gaseous tBuI, name: tert-butyl iodide; binary-encounter-Bethe (BEB) theory on Hartree-Fock orbitals with an ωB97M-V threshold (remark: not checked against measurements); σ_max (total electron-impact ionization): 16.1 Å²; electron impact energy at maximum σ_ion: 66 eV
gaseous AlCpMe2, name: (cyclopentadienyl)dimethylaluminium; binary-encounter-Bethe (BEB) theory on Hartree-Fock orbitals with an ωB97M-V threshold (remark: not checked against measurements); σ_max (total electron-impact ionization): 19.7 Å²; electron impact energy at maximum σ_ion: 70 eV
gaseous GeBrI2, name: bromodiiodogermyl radical; binary-encounter-Bethe (BEB) theory on Hartree-Fock orbitals with an ωB97M-V threshold (remark: not checked against measurements); σ_max (total electron-impact ionization): 17.3 Å²; electron impact energy at maximum σ_ion: 56 eV
gaseous Mn(OAc), name: (acetato)manganese; binary-encounter-Bethe (BEB) theory on Hartree-Fock orbitals with an ωB97M-V threshold (remark: not checked against measurements; Hartree-Fock's electronic state may differ from DFT's); σ_max (total electron-impact ionization): 10.0 Å²; electron impact energy at maximum σ_ion: 87 eV